Simulation summary

Task: estimate the r2SCAN meta-GGA result for NaGa2(N3)N2 in Cmc21.
Answer: total magnetic moment per atom 0.0 μ_B/atom